DFT results

## a single Al adatom at an A step (with a square microfacet) of Ir(111)
r2SCAN+rVV10 results
first-neighbor distance to Ir at the foot of the step: 2.49 angstrom
net Bader charge at the bottom of the step: 1.73 e
absolute value of the Hirshfeld magnetic moment at the step's foot: 0.00 μ_B